Simulation summary

- C2A (Ca2Al2O5) (Ima2, No. 46), In dopant on a Ca site (In_Ca), 1 in 8: mBEEF net spin magnetic moment per cell 1 Bohr magnetons, highest spin magnetic moment among all atomic sites 0.462 Bohr magnetons